Crystal	Space group	Method	Bulk modulus B [GPa]
monoclinic Ba<sub>2</sub>N<sub>2</sub>Te	#12	HSE	37
NaBaBi	F-43m	GGA-PBEsol	22
orthorhombic Ta<sub>2</sub>ZrHfN<sub>2</sub>	#74	PET-OMat-S (machine-learned potential)	207
orthorhombic Ta<sub>5</sub>Sc	#65	GGA-PBEsol	164
tetragonal V<sub>2</sub>LuLaO<sub>8</sub>	#119	GGA-PBEsol	129
orthorhombic Na<sub>2</sub>GeBrCl<sub>3</sub>	#38	GGA-PBEsol	17
tetragonal InBaN	#129	PET-MAD-S 1.6 (machine-learned potential)	52
orthorhombic AlGa<sub>3</sub>InP<sub>5</sub>	#44	PET-OMat-S (machine-learned potential)	73
GaIn2Sb3	P3m1	PET-OMAD-S (machine-learned potential)	43
rhombohedral ZnCd<sub>4</sub>S<sub>2</sub>Te<sub>3</sub>	#160	PET-MAD-S 1.6 (machine-learned potential)	46
NbB4	P63/mmc	SevenNet-l3i5 (machine-learned potential)	254
orthorhombic Rb3KCu4O4	#44	MACE-MPA-0 (machine-learned potential)	27
rhombohedral ZnCuPdSr	#160	PET-OMAD-S (machine-learned potential)	54
SnPbSi2Te6	P312	rVV10	25
orthorhombic InSc<sub>3</sub>N<sub>4</sub>	#47	r²SCAN	205
ScZrSi2As2	P4mm	PET-MAD-S 1.6 (machine-learned potential)	97